compound & symmetry & method & result \\
\hline
HfZr2Al & P4/mmm & r2SCAN meta-GGA & average Hf Bader charge 0.18 e; average Zr Bader charge 0.48 e; average Al Bader charge -1.15 e \\
C₃₆H₁₂F₄N₄ & #2 & r2SCAN+rVV10 & average C Bader charge 0.18 e; average H Bader charge 0.09 e; average N Bader charge -1.21 e; average F Bader charge -0.67 e \\